DFT results

Q: What does r²SCAN+rVV10 give for the etch step (*O)3Si(CH3) + HF(g) + NH3(g) → (*O)2SiF(CH3) + *OH + NH3(g) (HF breaking the Si-O back bond, with NH3 as the proton's relay) on a-SiO2 with a surface Si-CH3 concentration of 4.1 × 10¹⁴ cm⁻² (Si center with bond distances of 1.62, 1.64 and 1.67 Å to O and 1.85 Å to C before reaction, 1.62 Å bond cleaved, 1.45 nm² simulation cell) (remark: not checked against measurements; one patch of a glass that a learned potential made; one site of one small amorphous model)?
A: The co-adsorption energy of both molecules before reaction (negative if bound) is -1.14 eV and the reaction energy (from the separated reactants to the separated products, at the best site found) is -2.15 eV.

Q: What does rev-vdW-DF2//r²SCAN+rVV10 give for the etch step (*Si)SiF3 + HF(g) + HF(g) → *SiH + HF(g) + SiF4(g) (HF breaking the last Si-Si back bond, with a second HF as the proton's relay; once the site has reacted with 2 HF) on Si(100)-(2×1), with one H on each dimer atom (1.18 nm² cell) (remark: not checked against measurements)?
A: The co-adsorption energy of both molecules before reaction (negative if bound) is -0.63 eV, the reaction energy (from the separated reactants to the separated products) is -1.37 eV, the reaction energy (from the separated reactants to the adsorbed products, before desorption) is -1.80 eV and the desorption energy of both gaseous products is 0.43 eV.

Q: What does HSE06-D3(BJ)//r²SCAN+rVV10 with a ωB97M-V cluster correction give for the etch step (*N)2(*NH)ZrF + HF(g) + H2O(g) → (*N)2ZrF2···*NH2 + H2O(g) (HF adding across the Zr-N back bond (to *NH), with H2O as the proton's relay; Zr in place of the reacting Si atom; the site also has a dative bond to *NH) on β-Si3N4(0001) with 6.0 NH2 and 6.0 NH per nm² (1.50 nm² cell) (remark: not checked against measurements)?
A: The co-adsorption energy of both molecules before reaction (negative if bound) is -1.24 eV, the reaction energy (from the separated reactants to the separated products) is -1.70 eV, the reaction energy (from the separated reactants to the adsorbed products, before desorption) is -2.03 eV and the desorption energy of the gaseous product is 0.33 eV.

Task: estimate the RPBE//r²SCAN+rVV10 result for the etch step (*Ge)2(*GeH)Ge(SH) + HF(g) + HF(g) → (*Ge)2(*GeH)GeF + HF(g) + H2S(g) (HF replacing SH, with a second HF as the proton's relay) on Ge(100)-(2×1), with one SH and one H on each dimer, and every SH on the same side of the row (at a site where one Ge atom starts bonded to S at 2.26, Ge at 2.45, Ge at 2.46, Ge at 2.50 Å, 1.28 nm² cell) (remark: not checked against measurements).
Answer: co-adsorption energy of both molecules before reaction (negative if bound) -0.38 eV, reaction energy (from the separated reactants to the separated products) -0.04 eV, reaction energy (from the separated reactants to the adsorbed products, before desorption) 0.10 eV and desorption energy of both gaseous products -0.14 eV